Within PBE, Cd4MgZnSe2Te4 (P3m1) (remark: doubtful: it includes the strain energy of another functional's geometry) is found to have a mixing energy relative to Cd2ZnSeTe2 and Cd2MgSeTe2 in the P3m1 structure of -17.60 meV atom⁻¹.